Relaxed structures from a DFT study of Sc at the Σ3 (111)[1-10] symmetric tilt grain boundary (coherent twin) in fcc Cu

They can include metastable forms and reference structures, such as a clean host or a free molecule. Learned potentials proposed many of the starting structures, and made any amorphous part.

A bicrystal and its third vector (Cu143Sc), relaxed in r2SCAN:
144
Lattice="7.5851 -4.3793 0 7.5851 4.3793 0 0 0 24.8326" pbc="T T T"
Cu 5.043 -2.181 0.002
Cu 10.099 -2.182 -0.001
Cu 1.25 0.009 -0.001
Cu 3.777 0.009 -0.001
Cu 6.306 0.008 0.002
Cu 8.835 0.009 0.002
Cu 11.363 0.009 0.002
Cu 13.891 0.008 0.002
Cu 7.57 2.198 0.002
Cu 6.306 -2.91 2.069
Cu 8.833 -2.91 2.064
Cu 2.514 -0.723 2.064
Cu 5.04 -0.72 2.065
Cu 7.57 -0.722 2.069
Cu 10.099 -0.724 2.065
Cu 12.628 -0.722 2.069
Cu 3.779 1.469 2.064
Cu 6.306 1.469 2.069
Cu 8.835 1.468 2.069
Cu 11.362 1.468 2.069
Cu 7.573 3.659 2.065
Cu 7.569 -3.638 4.128
Cu 3.776 -1.454 4.128
Cu 8.832 -1.451 4.128
Cu 11.366 -1.451 4.128
Cu 6.296 -1.445 4.123
Cu 2.514 0.739 4.118
Cu 5.043 0.741 4.128
Cu 7.57 0.738 4.133
Cu 10.099 0.726 4.123
Cu 12.627 0.738 4.133
Cu 6.317 2.934 4.123
Cu 8.836 2.926 4.128
Cu 5.034 -2.178 6.203
Cu 7.547 -2.167 6.17
Cu 10.098 -2.18 6.177
Cu 1.249 0.009 6.177
Cu 3.778 0.009 6.177
Cu 6.299 0.014 6.203
Cu 8.833 0 6.203
Cu 11.364 0 6.203
Cu 13.898 0.014 6.203
Cu 5.065 2.212 6.17
Cu 7.578 2.202 6.203
Cu 10.098 2.171 6.17
Cu 8.794 -2.887 8.202
Cu 2.513 -0.767 8.202
Cu 3.817 1.492 8.202
Cu 6.29 -2.897 8.265
Cu 5.02 -0.709 8.28
Cu 7.55 -0.714 8.266
Cu 10.098 -0.746 8.28
Cu 12.646 -0.714 8.266
Cu 8.838 1.449 8.266
Cu 11.358 1.449 8.266
Cu 6.321 1.482 8.266
Cu 7.591 3.671 8.28
Cu 7.496 -3.639 10.35
Cu 3.812 -1.514 10.35
Cu 8.796 -1.388 10.35
Cu 11.4 -1.388 10.35
Cu 5.114 0.741 10.35
Cu 7.569 0.739 10.348
Cu 12.626 0.739 10.348
Cu 8.799 2.865 10.35
Cu 6.304 -1.45 10.351
Sc 2.512 0.739 10.361
Cu 10.098 0.738 10.351
Cu 6.306 2.929 10.351
Cu 5.057 -2.189 12.439
Cu 7.591 -2.193 12.432
Cu 6.321 -0.001 12.439
Cu 8.834 0.028 12.439
Cu 11.361 0.028 12.439
Cu 13.874 -0.001 12.439
Cu 5.02 2.186 12.432
Cu 7.553 2.19 12.439
Cu 10.098 2.223 12.432
Cu 10.098 -2.127 12.504
Cu 1.202 -0.018 12.504
Cu 3.823 -0.018 12.504
Cu 7.557 -3.633 14.533
Cu 3.777 -1.465 14.533
Cu 6.301 -1.448 14.509
Cu 8.821 -1.443 14.533
Cu 11.375 -1.443 14.533
Cu 2.513 0.739 14.524
Cu 5.054 0.746 14.533
Cu 7.569 0.739 14.511
Cu 10.098 0.734 14.509
Cu 12.626 0.739 14.511
Cu 6.31 2.931 14.509
Cu 8.834 2.914 14.533
Cu 6.301 -2.906 16.583
Cu 8.833 -2.91 16.584
Cu 2.513 -0.722 16.584
Cu 5.039 -0.719 16.582
Cu 7.564 -0.719 16.583
Cu 10.098 -0.724 16.582
Cu 12.633 -0.719 16.583
Cu 3.778 1.469 16.584
Cu 6.31 1.473 16.583
Cu 8.835 1.462 16.583
Cu 11.361 1.462 16.583
Cu 7.573 3.66 16.582
Cu 5.04 -2.18 18.644
Cu 7.569 -2.181 18.645
Cu 10.098 -2.18 18.645
Cu 1.249 0.008 18.645
Cu 3.778 0.008 18.645
Cu 6.304 0.009 18.644
Cu 8.835 0.007 18.644
Cu 11.362 0.007 18.644
Cu 13.893 0.009 18.644
Cu 5.042 2.199 18.645
Cu 7.571 2.199 18.644
Cu 10.098 2.198 18.645
Cu 7.57 -3.641 20.706
Cu 3.778 -1.451 20.706
Cu 6.306 -1.451 20.709
Cu 8.834 -1.451 20.706
Cu 11.363 -1.451 20.706
Cu 2.514 0.738 20.704
Cu 5.042 0.738 20.706
Cu 7.57 0.738 20.701
Cu 10.099 0.738 20.709
Cu 12.627 0.738 20.701
Cu 6.307 2.928 20.709
Cu 8.834 2.928 20.706
Cu 6.305 -2.913 22.766
Cu 8.835 -2.911 22.766
Cu 2.514 -0.721 22.766
Cu 5.041 -0.721 22.768
Cu 7.572 -0.719 22.766
Cu 10.099 -0.722 22.768
Cu 12.626 -0.719 22.766
Cu 3.778 1.468 22.766
Cu 6.307 1.466 22.766
Cu 8.832 1.468 22.766
Cu 11.365 1.468 22.766
Cu 7.571 3.658 22.767
Cu 7.569 -2.181 24.829
Cu 5.044 2.199 24.829
Cu 10.099 2.197 24.829

A bicrystal and its third vector (Cu71Sc), relaxed in r2SCAN:
72
Lattice="5.0567 4.3793 -0.0007 -2.5284 4.3793 0.0015 -0.007 0.0042 24.9187" pbc="T T T"
Cu 1.261 1.469 2.054
Cu -0.001 3.66 2.054
Cu 2.526 3.656 2.06
Cu 1.261 5.848 2.059
Cu 3.789 5.848 2.059
Cu 2.521 8.034 2.051
Cu -0.006 0.728 4.111
Cu -1.27 2.931 4.103
Cu 1.261 2.926 4.12
Cu -0.004 5.115 4.121
Cu 2.525 5.115 4.125
Cu 1.261 7.305 4.13
Cu -0.02 2.184 6.142
Cu 2.526 2.197 6.189
Cu -1.272 4.382 6.178
Cu 1.265 4.382 6.187
Cu 3.784 4.377 6.211
Cu 2.539 6.583 6.177
Cu 1.227 1.473 8.208
Cu -0.01 3.621 8.208
Cu 1.296 5.863 8.223
Cu 2.515 3.64 8.306
Cu 3.782 5.836 8.268
Cu 2.539 8.043 8.288
Cu -0.046 0.752 10.378
Cu -1.314 2.872 10.377
Cu 1.254 2.92 10.379
Sc -0.008 5.111 10.393
Cu 2.558 5.09 10.384
Cu 1.299 7.349 10.39
Cu -0.003 2.203 12.471
Cu -1.319 4.355 12.549
Cu 3.785 4.391 12.497
Cu 2.5 6.556 12.484
Cu 2.518 2.225 12.56
Cu 1.284 4.365 12.56
Cu -0.021 0.741 14.587
Cu -1.279 2.911 14.586
Cu 1.241 2.918 14.612
Cu -0.018 5.111 14.589
Cu 2.524 5.115 14.593
Cu 1.26 7.313 14.594
Cu 1.247 1.462 16.655
Cu -0.019 3.658 16.658
Cu 2.512 3.657 16.653
Cu 1.249 5.846 16.65
Cu 3.778 5.849 16.66
Cu 2.516 8.037 16.651
Cu -0.014 2.203 18.719
Cu 2.512 2.201 18.716
Cu -1.28 4.39 18.722
Cu 1.249 4.391 18.718
Cu 3.776 4.389 18.712
Cu 2.512 6.582 18.716
Cu -0.019 0.743 20.777
Cu -1.282 2.935 20.784
Cu 1.246 2.934 20.783
Cu -0.017 5.124 20.781
Cu 2.512 5.124 20.776
Cu 1.247 7.314 20.781
Cu 1.244 1.475 22.841
Cu -0.017 3.669 22.843
Cu 2.51 3.669 22.841
Cu 1.249 5.855 22.839
Cu 3.775 5.856 22.841
Cu 2.509 8.046 22.842
Cu -0.01 2.203 24.907
Cu 2.519 2.203 24.904
Cu -1.276 4.393 24.912
Cu 1.255 4.393 24.91
Cu 3.782 4.394 24.909
Cu 2.518 6.582 24.908

A bicrystal and its third vector (Cu35Sc), relaxed in r2SCAN:
36
Lattice="3.7926 2.1896 0 -3.7926 2.1896 -0.0002 0.0008 -0.001 25.0154" pbc="T T T"
Cu -1.273 1.464 2.046
Cu 1.253 1.469 2.046
Cu -0.007 3.658 2.046
Cu -0.009 0.737 4.113
Cu -1.274 2.926 4.09
Cu 1.255 2.926 4.114
Cu -2.527 2.202 6.165
Cu -0.019 2.202 6.165
Cu 2.519 2.184 6.165
Cu -1.274 1.427 8.235
Cu 1.221 1.485 8.235
Cu 0.023 3.675 8.236
Cu -0.01 0.735 10.412
Sc -1.274 2.924 10.442
Cu 1.254 2.924 10.412
Cu -2.586 2.168 12.618
Cu 0.039 2.167 12.618
Cu 2.519 2.251 12.618
Cu -1.272 2.925 14.65
Cu -0.008 0.736 14.709
Cu 1.256 2.926 14.709
Cu -1.272 1.471 16.749
Cu 1.26 1.464 16.75
Cu -0.012 3.653 16.749
Cu -2.538 2.195 18.81
Cu -0.006 2.195 18.81
Cu 2.52 2.198 18.81
Cu -0.008 0.736 20.87
Cu -1.272 2.926 20.873
Cu 1.256 2.926 20.87
Cu -1.272 1.463 22.93
Cu 1.254 1.467 22.931
Cu -0.005 3.657 22.93
Cu -2.534 2.198 24.996
Cu -0.011 2.198 24.996
Cu 2.52 2.194 24.996
